Computed values

[DFT-HSE06] CdS0.257Se0.743 [F-43m], random solid solution: calculated energy gap = 1.65 eV
[DFT-HSE06] InSb3S6 [P21/m], (100) surface, terminated by S over Sb, from the bulk band edges: ionisation energy = 5.51 eV
[DFT-r2SCAN] Ti3B4 [Immm], (011) surface, terminated by Ti over B and, on the other side, terminated by Ti over Ti and B: mean surface excess energy per unit area = 3.84 J/m², isotropic part of the mean tensile surface stress = 1.4 N/m
[DFT-HSE06] Ge4Se9 [Pca21], selenium vacancy (VSe), Wyckoff site 4a, x = 0.15, y = 0.3, z = 0.09 (remark: further charges may be stable): (-/0) charge transition level above the VBM = 1.96 eV, (-/0) charge transition level below the CBM = 0.39 eV, (2-/-) charge transition level above the VBM = 1.98 eV, (2-/-) charge transition level below the CBM = 0.37 eV